Simulation summary

Within PET-MAD-S 1.6+D3(BJ) (machine-learned potential), SiC2N4 in #224 (remark: without LO-TO splitting) is found to have a top zone-centre optical mode of 2402 cm⁻¹.
In2PbI6 in #146 was studied in r2SCAN (remark: without LO-TO splitting), where its top zone-centre optical mode equals 137 cm⁻¹.
Within PBEsol, CaAlNi4 in #216 (remark: without LO-TO splitting) is found to have a top zone-centre optical mode of 337 cm⁻¹.
MgIn2S4 in #121 was studied in PBEsol (remark: without LO-TO splitting), where its top zone-centre optical mode equals 340 cm⁻¹.
Within PBEsol, Be2Mg2STe3 in #115 (remark: without LO-TO splitting) is found to have a top zone-centre optical mode of 479 cm⁻¹.
Within GAM, BaCaNi in #11 ([100] axis strained by +2%, remaining dimensions unchanged) (remark: without LO-TO splitting) is found to have a top zone-centre optical mode of 169 cm⁻¹.
Within PBEsol, CsRbO in #216 (remark: without LO-TO splitting) is found to have a top zone-centre optical mode of 155 cm⁻¹.
Within PBEsol, Ti2AuAg3 in P4mm (remark: without LO-TO splitting) is found to have a top zone-centre optical mode of 246 cm⁻¹.
Within HSE06, Cs4BaSr3Bi4 in #121 (remark: without LO-TO splitting) is found to have a top zone-centre optical mode of 132 cm⁻¹.
SiSSe in #12 (at 2 GPa) was studied in rVV10 (remark: without LO-TO splitting), where its top zone-centre optical mode equals 547 cm⁻¹.
Hg5ZnS2Te4 in #156 (lattice fixed to that of Cd5ZnS2Te4) was studied in PET-OMAD-S (machine-learned potential) (remark: without LO-TO splitting), where its top zone-centre optical mode equals 298 cm⁻¹.
Within HSE06, Ag3As in #59 (remark: without LO-TO splitting) is found to have a top zone-centre optical mode of 145 cm⁻¹.
Within PET-MAD-S 1.6 (machine-learned potential), Y3Sc3RhSi2 in P-62m (remark: without LO-TO splitting) is found to have a top zone-centre optical mode of 264 cm⁻¹.
Within PBEsol, BeZn4Se3Te2 in Imm2 (remark: without LO-TO splitting) is found to have a top zone-centre optical mode of 481 cm⁻¹.
Within SevenNet-l3i5 (machine-learned potential), MnFeInGa in #47 (-3% isotropic strain within the (010) plane) (remark: doubtful: it relaxed to a cell whose proportions differ from the given one's by over 8%; without LO-TO splitting) is found to have a top zone-centre optical mode of 244 cm⁻¹.
Ca2NiPtGa in #44 (at 1.5 GPa) was studied in MACE-MPA-0 (machine-learned potential) (remark: without LO-TO splitting), where its top zone-centre optical mode equals 199 cm⁻¹.
Ca2PI in #160 was studied in r2SCAN (remark: without LO-TO splitting), where its top zone-centre optical mode equals 262 cm⁻¹.
Ta5Hg in #123 was studied in MACE-MPA-0 (machine-learned potential) (remark: without LO-TO splitting), where its top zone-centre optical mode equals 127 cm⁻¹.
SnGe in #186 was studied in r2SCAN (remark: without LO-TO splitting), where its top zone-centre optical mode equals 238 cm⁻¹.
Sn2GePb5 in #35 was studied in PBEsol (remark: without LO-TO splitting), where its top zone-centre optical mode equals 185 cm⁻¹.
Within MACE-MPA-0 (machine-learned potential), CaTlO6Cl in #149 (remark: without LO-TO splitting) is found to have a top zone-centre optical mode of 618 cm⁻¹.
CuAu2NiIn in #156 was studied in r2SCAN (remark: without LO-TO splitting), where its top zone-centre optical mode equals 205 cm⁻¹.
Within r2SCAN, A15 V3Sb in Pm-3n (remark: without LO-TO splitting) is found to have a top zone-centre optical mode of 278 cm⁻¹.
Within PBEsol, Sc2SeS in #166 (remark: without LO-TO splitting) is found to have a top zone-centre optical mode of 355 cm⁻¹.